Calculated properties

formula  space group  case  functional  remark  result
InAl7As7P  Cm  +1.5% biaxial strain in the (100) plane  r2SCAN  -  longest distance from P to its first shell of neighbours 2.561 Å; strain normal to the (100) plane -0.729 %
monoclinic Ag3P11  Cm  (100) in-plane biaxial strain of -2%  r2SCAN  doubtful: the result may have an error that comes from the set-up or the analysis  longest distance from P to its first shell of neighbours 2.542 Å
monoclinic Ga4Al2N5P  Cm  at 2 gigapascals  r2SCAN  -  longest distance from P to its first shell of neighbours 2.224 Å; change in volume -1.134 %
triclinic C9H7P3  P-1  -  HSE06+D3  -  longest distance from P to its first shell of neighbours 1.820 Å